Simulation summary

- Ba2MgAl2As4 in C2/m: HSE06 calculated largest spacing between adjacent energy levels near the Fermi level 0.861 eV, calculated energy gap between occupied and unoccupied states 0.861 eV